- amorphous indium gallium oxide with an atomic In:Ga ratio of 2:1, O atom (bonded to 3 In; 3.95 Å from the defect) at an O vacancy (charge 0; the missing O was bonded to 2 In and 1 Ga; nearest metals Ga at 1.6 Å, In at 2.0 Å, In at 2.6 Å, In at 3.1 Å and In at 3.4 Å): LAK on r2SCAN geometries (remark: such values missed their lab check; a learned potential made the glass) quadrupole coupling C_Q of ¹⁷O 5.23 MHz
- second intermediate in the aqueous cleavage of the Ti-O bond of Ti(OSiH3)2(OH)-OSiH3 (a cluster model of a silicate of Ti) by HF with H3O⁺, 3 further explicit waters, etchant at 1 mol/L, its parts already together, a path on which the metal first binds the new group; at this point: with the bond whole and a new group other than water on the metal: ωB97M-V/SMD//B3LYP-D4 Ti-O Wiberg bond order (bond to the leaving group) 0.34, intrinsic atomic orbital charge on the central Ti 1.53 e, intrinsic atomic orbital charge on the leaving O -0.84 e, Ti-F Wiberg bond order (new bond) 0.79
- the reaction SiH4* → SiH3* + H* on Ru/Si-terminated CsCl-type RuSi(110) precovered with 8.2 Cl per nm², 0.97 nm² cell: r2SCAN+rVV10//rev-vdW-DF2 (remark: the same calculation in rev-vdW-DF2 missed its lab check on clean surfaces' barriers; the surface itself rearranges; the layer rearranges into a lower form than its reference; the layer has a lower arrangement that the search missed; the layer rearranges into a higher form than its reference, and a lower one may exist; the search may have missed a lower arrangement of the layer) reverse activation barrier from the separately adsorbed products 0.52 eV
- bare wurtzite ZnO(10-10), band of the antisymmetric Zn-O stretch of O bonded to Mo and three Zn (mixed with the antisymmetric Mo-O stretch of O bonded to Mo and three Zn; the higher in wavenumber of 2 such; one mode per cell) at the reacting site after the step MoO2Cl2 → MoO2Cl* + Cl*, 1.3 nm² cell: r2SCAN+rVV10 (remark: such values missed their lab check in r2SCAN+rVV10; the product may have lower forms; less sure, as it couples to atoms that were held) harmonic wavenumber 486 cm-1
- [TaO(C2O4)(OH)3]2- (solvent: water), octahedral, singlet, ligand bound by 2 carboxyl O; ligand, in any protonation state: oxalate: B3LYP-D4/C-PCM with 12 explicit outer waters mean bond length from Ta to the ligand's carboxyl O 2.222 Å, mean bond length from Ta to oxo 1.805 Å, mean bond length from Ta to hydroxide 1.991 Å, number of hydrogen bonds donated to the outer waters 3, number of hydrogen bonds accepted from the outer waters 9
- one Sc atom on free-standing monolayer 1T-HfSe2 with two Se vacancies, one in each face and as close as they can be, where it lands: r2SCAN+rVV10 (remark: this method missed its lab check) distance from the sheet's mid-plane 2.11 Å
- NbSi2 [P6222], free-standing 0.79 nm thick (10-10) film, 11 atomic layers, both faces Si-terminated and cut 0.66 Å above the next Si layer, 300 K, current along [1-210]: PBEsol + non-self-consistent spin-orbit coupling on rescaled r2SCAN geometries (remark: not checked against measurements) ballistic conductance per width (Fermi level shifted by -0.2 eV) 3.90 G₀/nm, ballistic conductance per width (Fermi level shifted by -0.1 eV) 2.67 G₀/nm, ballistic conductance per width (Fermi level shifted by +0.1 eV) 2.26 G₀/nm, ballistic conductance per width (Fermi level shifted by +0.2 eV) 2.37 G₀/nm
- reaction Rh(CH2CHCH2)(CO)2* + O* → Rh(CH2CHCH2)(CO)* + CO2* on Rh(111) precovered with 7.9 O per nm², 1.01 nm² cell: r2SCAN+rVV10//rev-vdW-DF2 (remark: the same calculation in rev-vdW-DF2 missed its lab check on clean surfaces' barriers; the layer rearranges into a higher form than its reference, and a lower one may exist; the search may have missed a lower arrangement of the layer; the slab's lower magnetic state isn't used) activation barrier from the separately adsorbed reactants 1.48 eV
- hydroxylated bixbyite In2O3(111) with 3.4 bridging OH/nm², reaction O-H* + SiH2(NEt2)2 → O-SiH2(NEt2)* + HNEt2 (first ligand exchange), 1.78 nm² cell: r2SCAN+rVV10 zero-point correction to the reaction energy (from the separated reactants to the separated products) 0.04 eV
- CoCp(CO)2 adsorbed on bare GaN(10-10), coverage 1.01 per nm², intact: HSE06-D3//r2SCAN+rVV10 (remark: not checked against measurements) adsorption energy (negative if bound) -2.83 eV
- non-crystalline In–Ga–Zn oxide with [In]:[Ga]:[Zn] = 2:1:1, Ga atom (neighbours O at 1.86, 1.91, 1.96 and 1.97 Å; H at 1.79 Å; nearest metal Zn at 2.88 Å; 1.7 Å from the defect) at an O vacancy holding two H (charge +2; as one H on metal and a hydroxyl; the missing O was bonded to 1 In, 2 Ga and 1 Zn; nearest metals Ga at 1.7 Å, Zn at 2.0 Å, In at 2.2 Å, Ga at 2.9 Å and In at 3.8 Å): r2SCAN meta-GGA (remark: not checked against measurements; a learned potential made the glass; without the cell's charged background, about 0.2 eV higher per unit of positive charge; with the core hole its sign may differ) initial-state Ga 1s binding-energy shift (relative to its element's mean in the defect-free film) 0.63 eV, initial-state Ga 1s binding-energy shift (relative to the same atom without the defect) 0.20 eV
- bare Co(0001), band of the bend of CH bonded to two C (the 3rd highest in wavenumber of 3 such; one mode per cell) at the reacting site after the step aniline → NHPh* + H* (aniline dissociates at a bond to H), 0.8 nm² cell: r2SCAN+rVV10 (remark: the product may have lower forms) share of the named motion in the band 77 %
- zinc-blende AlAs [F-43m], Si on Al's site next to a vacancy of Al, charge 0, Cs symmetry, atom: the defect's Si, with 4 As as neighbours: r2SCAN meta-GGA (remark: the ground state's spin is unsure) on-site force constant (stiffest axis, with all other atoms held) 13.4 eV/Å², on-site force constant (middle axis, with all other atoms held) 11.1 eV/Å², on-site force constant (softest axis, with all other atoms held) 11.1 eV/Å²
- an O vacancy near the interface of amorphous La2O3 on amorphous SiO2, 4.9 Å into the amorphous La2O3 from interface 1, at a site bonded to 4 La: HSE06 hybrid DFT (remark: one site in one model) net spin moment (charge state +2) 0.00 μB, shortest distance across the vacancy, La-La (charge state +2) 4.70 Å
- C [Fd-3m], substitutional gold impurity, charge -2, spin 1/2, about Cs symmetry, nucleus: C with 4 C at 1.49 to 1.57 Å, 1.49 Å from the atom with the most spin, mean of 2 alike: HSE06 hybrid DFT isotropic ¹³C hyperfine coupling a -18.2 MHz, axial ¹³C hyperfine coupling b (A∥ = a + 2b) -0.44 MHz, net spin on the atom (in its Voronoi cell) -0.003 electrons, net s spin on the atom (in its PAW sphere) -0.003 electrons, net p spin on the atom (in its PAW sphere) -0.012 electrons
- aqueous cleavage of the Ti-N bond of Ti(NH2)3-NHTi(NH2)3 (a cluster model of a nitrogen-rich nitride of Ti) by HF2⁻, 3 further explicit waters, etchant at 1 mol/L, a path on which the metal first binds the new group: PBE0-D3(BJ)/SMD//B3LYP-D4 (remark: this method missed its lab check; no saddle was found, so a constrained structure stands in for it; includes the metal's uptake of water; the metal may hold too few waters; forms with a further bridge, which can be much lower, were left out) Gibbs energy of the second transition state relative to the separated reactants (Ti-N breaks, 25 °C) -311.7 kJ/mol